[SG4] La2Cu2Au3 (C2/m), at 1 GPa: V/N = 19.9 Å^3/atom
[MACE-MPA-0 (machine-learned potential)] ZrCo2As2 (P-3m1) (remark: without LO-TO splitting): maximum zone-center phonon frequency (no LO-TO splitting) = 273 cm-1
[PBEsol] Mg3Al2P4 (C2/c), at 3 GPa: lowest photon energy hν with α ≥ 10 μm⁻¹ = 2.563 eV, reflectance (589 nm) = 35.02 %, refractive index at 589 nm = 3.896, extinction coefficient at 589 nm = 0.110, refractive index at 193 nm = 1.183, extinction coefficient at 193 nm = 2.724
[r2SCAN+rVV10] SiCl3 (R-3), -0.8% biaxial strain in the (0001) plane: calculated bandgap energy = 5.61 eV
[MACE-MPA-0 (machine-learned potential)] ordered Fe2In0.5Ga0.5N (P-6m2): formation enthalpy = 0.04 eV per atom
[LDA] Co6Ni2AgAl6 (Fmmm): average DOS within approximately ±0.4 eV of the Fermi level = 0.780 states/eV per atom, spin polarization near the Fermi level = -39.55 %, largest local magnetic moment (spin contribution) = 1.098 μ_B
[HSE06+BSE] CsMnBiCl6 (P312): E_b (lowest direct exciton) = 1.334 eV, excitation energy of the lowest-lying bright excitonic state = 3.299 eV, n_BSE(589 nm) = 1.873
[rVV10] NiSbSe4 (C2/m): mass per unit volume = 5.893 g/cm3, average nearest-neighbor distance = 2.534 angstrom, a-axis length = 11.34 angstrom, b-axis length = 3.795 angstrom, lattice parameter c = 6.585 angstrom, angle β between the conventional lattice vectors a and c = 99.13 deg
[r2SCAN+rVV10] VNi2S6 (C2/m): avg. NN distance at the S site (3 neighbors) = 2.290 angstrom
[EAM (force field)] Ta4Pd (I4/m), at 7.5 GPa: V/N = 17.2 Å^3/atom
[PBEsol] Zr2Ru6C (Fm-3m): formation enthalpy = -0.32 eV per atom
[HSEsol] NbMoCr3C2 (Cm), -1% uniaxial strain along [001]: calculated bandgap energy = 0.00 eV
[r2SCAN] Sc2S3 (scandium(III) sulfide) (Fddd), -1.6% uniaxial strain along [001]: V/N = 21.2 Å^3/atom
[PBEsol] CuCN (copper(I) cyanide) (P6mm): V/N = 14.8 Å^3/atom
[r2SCAN+rVV10] Tl2AsGeH (P21/m): formation enthalpy = 0.10 eV per atom
[HSE06+D3(BJ)] SnSi3Sb4S4 (P1), on the lattice of SnSi3As4S4: calculated smallest valence-to-conduction band gap at the same k-point = 0.992 eV
[PET-MAD-S 1.6 (machine-learned potential)] Ta2Cd (Fmmm): bulk modulus B = 146 GPa
[PET-MAD-S 1.6+D3(BJ) (machine-learned potential)] AgCu2PSe4 (I-42m): bulk modulus B = 65 GPa
[MS-B86bl] V2PdAuS4 (P312): average DOS within approximately ±0.4 eV of the Fermi level = 0.441 states/eV per atom
[PBEsol] ScInGa2Se6 (Imm2) (remark: without LO-TO splitting): maximum zone-center phonon frequency (no LO-TO splitting) = 307 cm-1
[HSE06] Fe3Au8 (C2/m): magnetic moment = 0.98 μ_B/atom
[HSE06+D3(BJ)] C10H8BrAs3O2 (P21/m): calculated bandgap energy = 2.19 eV
[PBEsol+D3(BJ)] In5AlP5Sb (P3m1) (remark: doubtful: it includes the strain energy of another functional's geometry): formation enthalpy = -0.13 eV per atom
[rev-vdW-DF2] ordered WPtS1.5Se2.5 (Pm): reflectance (589 nm) = 45.63 %, refractive index at 589 nm = 3.861, extinction coefficient at 589 nm = 2.185, refractive index at 193 nm = 1.907, extinction coefficient at 193 nm = 2.022